r2SCAN with HSE06 band edges predicts that C on the S site in Zn4SeS3 (space group P-43m) (an ordered alloy) (remark: such peaks were too low in GaN) has an emission peak energy for radiative hole capture in charge state -2 of 1.37 eV.
r2SCAN with HSE06 band edges gives Pb on the Si site in hafnon (HfSiO4) (remark: a charge may not be stable; such peaks were too low in GaN) an emission peak energy for radiative hole capture in charge state -1 of 2.88 eV.
r2SCAN with HSE06 band edges gives the Pt interstitial in GaAl7N8 (space group Cm) (an ordered alloy) (remark: a lower state may be missing; not converged with the cell's size; such peaks were too low in GaN) an emission peak energy for radiative electron capture in charge state +1 of 2.22 eV.
r2SCAN with HSE06 band edges gives Zr on the La site in rhombohedral perovskite LaAlO3 (remark: such peaks were too low in GaN; this method missed its lab check on levels) an emission peak energy for radiative hole capture in charge state 0 of 3.32 eV.
r2SCAN with HSE06 band edges predicts that Ir on Mg's site in MgZn7Se8 (space group F-43m) (an ordered alloy) (remark: such peaks were too low in GaN) has an emission peak energy for radiative electron capture in charge state +1 of 1.32 eV.
r2SCAN+rVV10 with HSE06 band edges gives Ni on the Cd site in Mg3CdTe4 (space group P-43m) (an ordered alloy) (remark: such peaks were too low in GaN; this method missed its lab check on levels) an emission peak energy for radiative hole capture in charge state -1 of 1.64 eV.
r2SCAN with HSE06 band edges + a polaron self-interaction correction predicts that Ca on the Al site in YAG (Y3Al5O12) (space group Ia-3d) (on the 16a site with 6 O neighbours at a mean 1.92 Å) (remark: a charge may not be stable; such peaks were too low in GaN; this method missed its lab check on levels) has an emission peak energy for radiative electron capture in charge state 0 of 3.66 eV.
r2SCAN with HSE06 band edges predicts that Sb on the In site in InAl3P4 (space group P-43m) (an ordered alloy) (remark: such peaks were too low in GaN) has an emission peak energy for radiative electron capture in charge state +2 of 0.96 eV.